* CrB-type HfAl (Cmcm): HSE06 (remark: not checked against measurements) ballistic conductance per area (across the (111) plane) 0.722 ×10¹⁵ S/m², ballistic conductance per area (mean over all planes) 0.586 ×10¹⁵ S/m²
* bare TiN(100) surface, reaction Ru(PhEt)(Et-chd) → Ru(PhEt)* + Et-chd* (Ru(PhEt)(Et-chd) = (1-ethyl-1,4-cyclohexadiene)(ethylbenzene)ruthenium) at a full inhibitor layer of pyridine (bound by pyridine → C5H4N* + ½ H2; 4.5 per nm²), in-plane cell area 1.78 nm²: rev-vdW-DF2//r2SCAN+rVV10 (remark: not checked against measurements; a structure isn't fully relaxed; a surface atom is drawn up, over an unknown barrier; from a constrained structure, not a true saddle; its electronic state is in doubt) activation barrier (from the adsorbed state) 7.16 eV
* Al2O3 (R-3c), corundum-type structure, in shear on (0001) along [2-1-10], other stresses relaxed: r²SCAN true shear stress (at 19.2% shear strain) 19.2 GPa, true shear stress (at 21% shear strain) 0.95 GPa
* clean Ru(0001), reaction Ru(EtCp)2 → C14H17Ru* + H* (by C-H scission; Ru(EtCp)2 = bis(ethylcyclopentadienyl)ruthenium) at a full inhibitor layer of methanethiol (bound by MeSH → CH3S* + ½ H2; 6.3 per nm²), 1.57 nm² supercell, gas pressure 10 Pa: transition-state theory on optB88-vdW//r2SCAN+rVV10 (remark: not checked against measurements; a spectator ligand has slipped on or left its metal; assumes that the H is carried off; the inhibitors move aside, over an unknown barrier; with estimated vibrations) log10 of the net rate per site in s⁻¹, ignoring competing reactions (150 °C) -33.4, log10 of the net rate per site in s⁻¹, ignoring competing reactions (250 °C) -27.3, log10 of the net rate per site in s⁻¹, ignoring competing reactions (350 °C) -23.2
* GeO2 (amorphous), reaction Ge-O + HF → Ge-F + H-O of one molecule with one Ge-O bond, at one 1.76 Å bond picked as typical, with the attacked Ge bonded to O at 1.74, O at 1.76, O at 1.76 and O at 1.77 Å, and the leaving O to 2 Ge at an angle of 126° to the bond, at the transition state: r2SCAN+rVV10 (remark: a learned potential made the glass; the attacked bond doesn't fully break) Bader charge of the attacked Ge 2.52 e, Bader charge of the leaving O -1.25 e, Bader charge of the molecule's F -0.75 e, Bader charge of the transferred H 0.68 e
* disilicon dinitride oxide (Cmc21), B_O: G0W0 from r2SCAN + r2SCAN relaxation energies (remark: the host's gap may be too narrow; not converged with the cell's size; not checked against measurements) transition level above valence band (+1/0) 2.97 eV
* amorphous Ga-Zn mixed oxide with a molar Ga-to-Zn ratio of 2:1, O atom (neighbours Ga at 1.88 Å (which has 4 O), Ga at 1.89 Å (3 O), Ga at 1.92 Å (4 O); 3.13 Å from the defect) at an O vacancy (charge +1; the missing O was bonded to 3 Ga; nearest metals Ga at 1.8 Å, Ga at 1.8 Å, Ga at 2.6 Å, Ga at 3.5 Å and Ga at 3.5 Å): LAK on r2SCAN geometries (remark: a learned potential made the glass; this form is never the stable one in HSE06) net s spin on the atom (in its PAW sphere) 0.006 electrons, net p spin on the atom (in its PAW sphere) 0.061 electrons
* gas-phase dissociative ionization e⁻ + MoCpCl2 → MoCpCl⁺ + Cl + 2 e⁻: r2SCAN-D4//ωB97X-D3(BJ) (remark: not checked against measurements) thermochemical threshold energy at 0 K 10.51 eV
* amorphous SiO2 with 4.1 OH/nm², reaction O-H* + Ru(EtCp)(dmpd) → O-Ru(EtCp)* + Hdmpd (Ru(EtCp)(dmpd) = (2,4-dimethylpentadienyl)(ethylcyclopentadienyl)ruthenium), in-plane cell area 1.45 nm²: rev-vdW-DF2//r2SCAN+rVV10 (remark: not checked against measurements; one patch of a glass that a learned potential made; the slab has a lower form) reaction energy (from the separated reactants to the adsorbed products) -0.87 eV, reaction energy (from the separated reactants to the separated products) 0.98 eV, reaction energy (from the separated reactants to the separated products, with the surface annealed) 0.84 eV, desorption energy of the gaseous product 1.85 eV
* the gas-phase reaction Mo(C2Me2)(CO)5 → Mo(CO)5 + butyne, C2Me2: 2-butyne, butyne: 2-butyne: a collision-limit estimate on ωB97M-V//PBE0-D3(BJ) (remark: not checked against measurements) log10 of an upper bound on the high-pressure rate constant in s⁻¹ (200 °C) 6.5, log10 of an upper bound on the high-pressure rate constant in s⁻¹ (300 °C) 8.5, log10 of an upper bound on the high-pressure rate constant in s⁻¹ (400 °C) 9.9
* gas-phase reaction Rh(allyl)(chd) → Rh(allyl) + chd, chd: 1,3-cyclohexadiene: PBE0-D3(BJ) shortest Rh-C distance to the leaving ligand in the reactant 2.102 Å, longest Rh-C distance to the leaving ligand in the reactant 2.172 Å, total Wiberg-Mayer bond order to the leaving ligand 1.63, Bader charge on the leaving ligand in the reactant -0.12 e, electronic dissociation energy to unrelaxed fragments 383 kJ/mol
* amorphous HfO2 with 6.7 OH per nm², (cyclopentadienyl)tris(dimethylamido)hafnium adsorbed on a full inhibitor layer of pivalic acid (bound by tBuCOOH + OH* → C5H9O2* + H2O; 3.3 per nm²), 1.19 nm² cell: transition-state theory on ωB97M-V//r2SCAN+rVV10 (remark: not checked against measurements; one patch of a glass that a learned potential made; with estimated vibrations) log10 of the rate constant of molecular desorption in s⁻¹ (150 °C) 11.3, log10 of the rate constant of molecular desorption in s⁻¹ (250 °C) 12.8
* nickel monosilicide (Pmmn), in the setting with a < b: LAK (remark: not checked against measurements) Fermi surface area summed over both spins 22.0 Å⁻², mean Fermi velocity 7.09 ×10⁵ m/s, density of states at the Fermi level 0.247 states/(eV atom)
* thermal-mode ALD Rh on Rh(111) (precursor: RhH(PF3)4, co-reactant: HCOOH), doses: 10 Pa for 2 s then 100 Pa for 10 s, with 5 s purges: a mean-field microkinetic model on optB88-vdW//rev-vdW-DF2 (worse than guessing on published processes) (remark: this model missed its lab check; unlimited, CVD-like growth from an endless supply of gas, with solid Rh2P favoured; the precursor alone deposits more if its residues can form a compound) net Rh growth per cycle (200 °C) 36 atoms/nm²
* amorphous Si3N4 with 4.3 NH2 and 4.3 NH per nm², O atom (in C2F3O2; bonded to C, and to Si of the surface) of reacted CF3COOH (split into C2F3O2 (on Si) and H (on N)), coverage 0.86 per nm²: PBEsol ΔSCF on r2SCAN+rVV10 geometries (remark: not checked against measurements; one small patch, and a learned potential made the glass; the surface is metastable, as it has a lower form; other products may be lower) core-level O 1s binding-energy shift (relative to O bonded to C in gaseous CF3COOH) -1.74 eV
* gas-phase reaction Hf(NHMe)4 → HfH(NHMe)3 + HN=CH2: transition-state theory on CCSD(T)//PBE0-D3(BJ) (remark: not checked against measurements; the saddle lies below the separated products) log10 of the high-pressure rate constant in s⁻¹ (200 °C) -6.8, log10 of the high-pressure rate constant in s⁻¹ (300 °C) -3.4, log10 of the high-pressure rate constant in s⁻¹ (400 °C) -1.0
* amorphous InGaZnO4 of low density (5.53 g/cm³), H atom (of a hydroxyl; nearest O at 0.977 and 2.00 Å; its O has In at 2.18 Å (which has 5 O), In at 2.30 Å (5 O), In at 2.35 Å (6 O)) at interstitial H (charge +1; as a hydroxyl; nearest metals In at 2.6 Å, In at 2.6 Å, In at 2.7 Å, Ga at 2.8 Å and Ga at 2.8 Å): r²SCAN (remark: such values missed their lab check, which had only other elements; a learned potential made the glass; includes a lasting rearrangement of the glass) quadrupole coupling C_Q of ²H 0.257 MHz, field-gradient asymmetry η 0.06
* a-InGaZnO (In:Ga:Zn = 2:2:1), O atom (bonded to 2 In and 1 Ga at 1.81 to 2.20 Å), undefected host, quenched structure no. 8: HSE06 on r2SCAN geometries (remark: such values missed their lab check; a learned potential made the glass) quadrupole coupling C_Q of ¹⁷O 6.63 MHz
* tetragonal PbTiO3 (P4mm), interstitial Si: HSE06 (remark: this charge state isn't settled) distance from the Si atom to its nearest neighbour, O (charge +4) 1.68 Å, distance from the Si atom to its nearest neighbour, O (charge +3) 1.71 Å
* hydroxylated monoclinic ZrO2(-111), with 4.5 bridging OH per nm², surface O atom (bonded to H and 2 Zr; donating an H bond to O; 0.3 Å below the adsorbate-free surface's top heavy atom) beside intact adsorbed HCOOH, coverage 0.75 per nm²: r2SCAN+rVV10 (remark: at best metastable, as a reacted form is lower; a bond of the surface opens) bond length O-H 0.97 Å, shortest bond length O-Zr 2.18 Å, longest bond length O-Zr 2.36 Å, hydrogen-bond length from H to its acceptor (donated to O) 1.92 Å
* Ruddlesden-Popper Sr4Ti3O10 with Ti-site Zr substitution (x = 1/2 per formula unit), C2/m symmetry, under stress-free conditions: r2SCAN+rVV10 (remark: not checked against measurements) mean bond length of Sr 2.697 Å, shortest bond of Sr 2.464 Å, effective coordination number of Sr 9.7, largest displacement of Sr from its ideal site 0.09 Å, mean bond length of Ti 1.958 Å, shortest bond of Ti 1.933 Å
* reaction AlH3F(a) → AlH3(a) + F(a) on Al-terminated γ-TiAl(110): optB88-vdW//rev-vdW-DF2 (remark: the same calculation in rev-vdW-DF2 missed its lab check; a bond is so stretched that an adsorbate may be little more than its pieces; the barrier may be far too high, as the path may not begin at the reactant's lowest pose) activation barrier from the adsorbed reactant 1.00 eV
* zinc telluride (F-43m), (111) intrinsic stacking fault, free-electron density of 10×10²⁰ /cm³: PBEsol on r2SCAN geometries (remark: not checked against measurements) fault energy 21.1 mJ/m²
* Cr-doped polar orthorhombic ZrO2 (Pca2₁) with Cr on 12.5% of cation sites and charge-compensating vacancies on 3.12% of O sites, stress-free, single Zr28Cr4O62 special quasirandom structure, collective polarization reversal through the nonpolar tetragonal intermediate: r2SCAN+rVV10 (remark: the tetragonal structure is distorted) mean travel of the anions relative to the cations 0.425 Å, effective charge of an anion over its travel -1.94 e